compound & space group & case & theory & remark & result \\
\hline
SiC (silicon carbide) & F4̄3m & sulfur on the carbon sublattice at the C-core Lomer dislocation, Burgers vector 1/2⟨110⟩, line along ⟨110⟩, glide plane (001), core structure: 5/7 ring, one defect per 12.3 Å of line & r2SCAN meta-GGA & this method missed its lab check in Si; the crystal between the cell's cores is strongly sheared & segregation energy to the dislocation with EF at VBM + 0.34 eV, sign chosen so that positive means attraction 1.03 eV; segregation energy to the dislocation with EF at VBM + 1.66 eV, sign chosen so that positive means attraction 1.32 eV \\
InP (indium phosphide) & F4̄3m & Ni substituting for In at the In core of a 90° Shockley partial, Burgers vector 1/6⟨112⟩, line along ⟨110⟩, glide plane (111), core structure: glide set, with the double-period reconstruction, one defect per 16.7 Å of line & r2SCAN meta-GGA & this method missed its lab check in Si & segregation energy to the dislocation for charge state 0, sign chosen so that positive means attraction 0.95 eV \\
Nb (niobium) & Im3̄m & tungsten replacing niobium at the pure screw (1/2)⟨111⟩ dislocation, 1/2⟨111⟩ dislocation, line along ⟨111⟩, one defect every 8.5 Å along the dislocation & DFT (PBEsol) & the same calculation in r2SCAN missed its lab check in other metals; only the best place tried, as it's hardly bound or is repelled & defect–dislocation binding energy, positive for attraction -0.02 eV \\
GaAs (gallium arsenide) & F4̄3m & substitutional Sb on the As site at a perfect screw dislocation, Burgers vector 1/2⟨110⟩, line along ⟨110⟩, core structure: glide set, reconstructed with a double period, one defect per 16.0 Å of line & HSE06 on r2SCAN geometries & the same calculation in r2SCAN missed its lab check in Si & segregation energy to the dislocation with EF at VBM + 0.17 eV, sign chosen so that positive means attraction 0.35 eV; segregation energy to the dislocation with EF at VBM + 1.16 eV, sign chosen so that positive means attraction 0.40 eV \\
GaN (gallium nitride) & P6₃mc & scandium on the gallium sublattice at a threading screw dislocation with b = [0001], pure screw, b = [0001] along its own line, minimum-energy core found, single defect in a cell 10.4 Å long along the line & HSE06 on r2SCAN geometries & the same calculation in r2SCAN missed its lab check in Si & segregation energy to the dislocation for charge state 0, sign chosen so that positive means attraction 0.89 eV \\
Si (silicon) & Fd3̄m & palladium interstitial at the 30° Shockley partial, Burgers vector 1/6⟨112⟩, line along ⟨110⟩, glide plane (111), core structure: glide set, with its core atoms paired along the line, one defect per 15.4 Å of line & r2SCAN meta-GGA & this method missed its lab check & segregation energy to the dislocation for charge state 0, sign chosen so that positive means attraction 0.78 eV \\
Zr (zirconium) & P6₃/mmc & vanadium on the zirconium site at the prism-plane a-type edge dislocation, 1/3⟨11-20⟩(11̄00) slip system, line direction ξ = [0001], 1 defect per 10.2 Å of line length & r2SCAN on PBEsol geometries & this method missed its lab check in other metals & defect–dislocation binding energy, positive for attraction 0.70 eV \\
GaSb (gallium antimonide) & F4̄3m & Cd substituting for Ga at the Ga core of a 30° Shockley partial, Burgers vector 1/6⟨112⟩, line along ⟨110⟩, glide plane (111), core structure: glide set, with its core atoms paired along the line, one defect per 17.3 Å of line & dielectric-dependent r2SCAN hybrid on r2SCAN geometries & the same calculation in r2SCAN missed its lab check in Si; includes the potential of a charged line, which depends on the cell; an electronic state is unsure & segregation energy to the dislocation for charge state -1, sign chosen so that positive means attraction 0.18 eV \\
ZnTe (zinc telluride) & F4̄3m & Cd substituting for Zn at the Te core of a 30° Shockley partial, 1/6⟨112⟩ Burgers vector, ⟨110⟩ line direction, (111) glide plane, lowest-energy core among those tried, defects 17.3 Å apart along the line & HSE06 on r2SCAN geometries & the same calculation in r2SCAN missed its lab check in Si & segregation energy to the dislocation for charge state 0, sign chosen so that positive means attraction 0.17 eV \\
CdTe (cadmium telluride) & F4̄3m & missing cadmium atom in the cadmium-terminated core of the 30° Shockley partial, Burgers vector 1/6⟨112⟩, line along ⟨110⟩, glide plane (111), core structure: glide set, unreconstructed, one defect per 18.5 Å of line & dielectric-dependent r2SCAN hybrid on r2SCAN geometries & the same calculation in r2SCAN missed its lab check in Si; includes the potential of a charged line, which depends on the cell & segregation energy to the dislocation for charge state -2, sign chosen so that positive means attraction 1.40 eV \\
Ge (germanium) & Fd3̄m & Ge-site Ti impurity at the 90-degree Shockley partial dislocation, Burgers vector 1/6⟨112⟩, line along ⟨110⟩, glide plane (111), core structure: glide set, with the double-period reconstruction, one defect per 16.1 Å of line & r2SCAN meta-GGA & this method missed its lab check in Si & segregation energy to the dislocation for charge state -1, sign chosen so that positive means attraction 1.30 eV; segregation energy to the dislocation for charge state 0, sign chosen so that positive means attraction 1.03 eV \\
AlAs (aluminum arsenide) & F4̄3m & O substituting for As at the As core of a 30° Shockley partial, Burgers vector 1/6⟨112⟩, line along ⟨110⟩, glide plane (111), core structure: glide set, with its core atoms paired along the line, one defect per 16.1 Å of line & r2SCAN meta-GGA & this method missed its lab check in Si; includes the potential of a charged line, which depends on the cell & segregation energy to the dislocation with EF at VBM + 0.69 eV, sign chosen so that positive means attraction 1.84 eV; segregation energy to the dislocation with EF at VBM + 1.05 eV, sign chosen so that positive means attraction 2.56 eV \\
GaP (gallium phosphide) & F4̄3m & As substituting for Ga at the P core of a 90° Shockley partial, Burgers vector 1/6⟨112⟩, line along ⟨110⟩, glide plane (111), core structure: glide set, with the double-period reconstruction, one defect per 15.4 Å of line & r2SCAN meta-GGA & this method missed its lab check in Si; includes the potential of a charged line, which depends on the cell & segregation energy to the dislocation with EF at VBM + 0.45 eV, sign chosen so that positive means attraction 0.89 eV; segregation energy to the dislocation with EF at VBM + 1.15 eV, sign chosen so that positive means attraction 2.20 eV \\
AlN (aluminum nitride) & P6₃mc & phosphorus on the nitrogen sublattice at a threading screw dislocation with b = [0001], pure screw, b = [0001] along its own line, minimum-energy core found, single defect in a cell 10.0 Å long along the line & HSE06 on r2SCAN geometries & the same calculation in r2SCAN missed its lab check in Si; the core shifts or is rebuilt, so it depends on the defects' spacing & segregation energy to the dislocation with EF at VBM + 1.8 eV, sign chosen so that positive means attraction 6.11 eV; segregation energy to the dislocation with EF at VBM + 3.94 eV, sign chosen so that positive means attraction 4.44 eV \\
AlP (aluminum phosphide) & F4̄3m & Mg substituting for Al at the Al core of a 30° Shockley partial, Burgers vector 1/6⟨112⟩, line along ⟨110⟩, glide plane (111), core structure: glide set, with its core atoms paired along the line, one defect per 15.5 Å of line & HSE06 on r2SCAN geometries & the same calculation in r2SCAN missed its lab check in Si; includes the potential of a charged line, which depends on the cell & E_bind to the dislocation, positive when bound, EF at 55% of Eg from the valence band maximum, q_core = +1 and q_bulk = -1 1.08 eV; segregation energy to the dislocation for charge state -1, sign chosen so that positive means attraction 0.18 eV \\
BP (boron phosphide) & F4̄3m & Ga substituting for P at the B core of a 30° Shockley partial, Burgers vector 1/6⟨112⟩, line along ⟨110⟩, glide plane (111), core structure: glide set, with its core atoms paired along the line, one defect per 12.8 Å of line & HSE06 on r2SCAN geometries & the same calculation in r2SCAN missed its lab check in Si & segregation energy to the dislocation with EF at VBM + 0.16 eV, sign chosen so that positive means attraction 1.39 eV; segregation energy to the dislocation with EF at VBM + 1.69 eV, sign chosen so that positive means attraction 0.20 eV \\